DFT results

transition-state theory on optB88-vdW//r2SCAN+rVV10 (no better than guessing on published processes) gives the initial uptake of MoCl5 with no inhibitor on bare Mo(110) versus amorphous Si2N2O with 1.7 NH2, 3.4 OH and 3.4 NH per nm² (P_prec = 10 Pa) (remark: r2SCAN+rVV10 missed its lab check on sticking probabilities; first steps on ideal surfaces, not a film's selectivity; one patch of a glass that a learned potential made; the slab has a lower form; this approach missed its lab check on selectivity; uptake on Mo(110) may be too high) a log10 of the Mo(110)/Si2N2O uptake rate ratio at 250 °C of 0.0, a log10 of the Mo(110)/Si2N2O uptake rate ratio at 400 °C of 0.0 and a log10 of the Mo(110)/Si2N2O uptake rate ratio at 550 °C of 0.0.